Calculated properties

Task: estimate the PBE result for ordered Cs0.5Na0.5PbF3 [R3].
Answer: enthalpy of formation -2.49 eV/atom

Task: estimate the PBE+U result for CdNi4O7 [C2/c].
Answer: unit cell dimension a 13.26 Å, unit-cell edge length b 9.656 Å, unit-cell parameter c 5.251 Å and lattice parameter β (conventional cell) 109.7 deg

Q: What does PBEsol give for Mg2OsH6 [Fm-3m] (+3% biaxial strain in the (111) plane, other dimensions held)?
A: The calculated band-gap energy is 3.15 eV.

Task: estimate the vdW-DF2 result for ordered Sn0.5Ge0.5O2 [P21/c] ((001) biaxial strain, ε = +0.5%).
Answer: ΔE vs. the undeformed cell 0.298 meV per atom and avg. in-plane stress (+ = tension) 1.065 GPa